With r²SCAN, we obtain for NpKRb2O5 [Immm, #71] a distance to the convex hull of 14 meV atom⁻¹, a cohesive energy (E_coh) of 4.71 eV atom⁻¹, a D_calc of 5.00 g/cm3 and a formation energy per atom including spin-orbit coupling of -2.425 eV atom⁻¹.
Calculations on AlRuFeTa [F-43m, #216] with r²SCAN shifted to the HSE06 gap yield a RI (long-wavelength limit) of 4.71, an electronic dielectric constant of 22.2, a n at 589 nm of 5.51, a direct absorption onset at α = 1 μm⁻¹ of 1.36 eV, a calculated energy difference ΔE (absorption onset minus band gap) of 0.18 eV and a direct absorption onset at α = 10 μm⁻¹ of 1.66 eV.
Calculations on GaIr5Ta4 [Pmmm, #47] with r²SCAN yield an unscreened Drude plasma frequency ħω_p of 5.90 eV, a smallest principal Drude plasma energy ħω_p of 3.43 eV, a lowest plasmon energy ħω_pl of 14.88 eV, an opaque-surface solar absorptance α_sol of 40 %, a visible light transmittance of a 10 nm film of 19 % and a width of the hyperbolic region of 0.00 eV.
Calculations on Ti10CrSb5 [I422] with r²SCAN yield a net magnetic moment μ of 0.00 μ_B/atom.
With r²SCAN+rVV10, we obtain for SrBa2SbN [P4/mmm, #123] a magnitude of C_Q(Sr) of 160 MHz, a frequency of the uppermost Sr NQR line of 26.7 MHz, an electric field gradient V_zz at Sb of -8.16 ×10²¹ V/m², an antimony electric field gradient (EFG) asymmetry parameter of 0.00, a magnitude of C_Q(Sb) of 107 MHz and a frequency of the uppermost Sb NQR line of 32.1 MHz.
Calculations on ReK2CsO4 [I-4, #82] with r²SCAN yield an in-plane (ab) electron effective mass of 2.8 m_e.
With r²SCAN, we obtain for Rh3Tl2NaO8 [R3m, #160] a DOS at E_F with SOC of 0.06 per eV per atom.
With r²SCAN+SOC, we obtain for CsH [Cmcm, #63] an energy separation of the spin-split valence bands of 0.00 meV, a valence-band spin-splitting constant of 0.00 eV Å, an energy separation of the spin-split conduction bands of 0.00 meV and a conduction-band spin-splitting coefficient α of 0.00 eV Å.
Calculations on Sr2B5O9(OH)·H2O [P1] with HSE yield a calculated direct band gap of 7.00 eV and a calculated E_g^SOC of 6.95 eV.
Calculations on Pd2Sr3As3 [Cmcm, #63] with r²SCAN+rVV10 yield a L* (CIELAB colour) of 70, an a* (CIELAB colour) of -2, a CIELAB yellow-blue coordinate b* of 3 and a chroma (C*_ab) of 3.
Calculations on YLaTl2Se4 [P2/m, #10] with r²SCAN+rVV10 yield an electron density-of-states effective mass of 1.2 m_e, a CB effective density of states at 300 K of 3.3e+19 cm⁻³, a ΔE to next CB of 0.09 eV, a hole effective mass of 0.33 m_e, a m_dh* of 0.34 m_e and a valence-band effective DOS at 300 K of 5e+18 cm⁻³.
Calculations on NaH3F4 [R-3c] with HSE yield a calculated energy gap of 9.61 eV.
Calculations on ordered Ag2Te0.5S0.5 [Imma, #74] with r²SCAN yield a S 3p electron count per atom (filled states) of 5.0 and an occupied S 3p band centre relative to E_F of -3.88 eV.
Calculations on AgAu6Zn2 [C2/m] with r²SCAN yield an unscreened Drude plasma frequency ħω_p of 7.81 eV, a smallest principal Drude plasma energy ħω_p of 7.07 eV, a negative of the ratio of the real to the imaginary part of the permittivity at 633 nm of 3.5, an opaque-surface solar absorptance α_sol of 19 %, a visible light transmittance of a 10 nm film of 50 % and a width of the hyperbolic region of 0.00 eV.
With r²SCAN, we obtain for SnPd6Y [P4/mmm, #123] an interband part of Im ε(ω) at a photon energy of 3 eV of 15 and an interband part of Im ε(ω) at a photon energy of 5 eV of 8.3.
Calculations on MoF4 [Fmmm, #69] with r²SCAN+U+rVV10 shifted to the HSE06 gap yield a refractive index for 589 nm light polarised parallel to the a-axis of 1.71, an index of refraction for b-polarized light (589 nm) of 1.71 and an index of refraction along c at a wavelength of 589 nm of 1.91.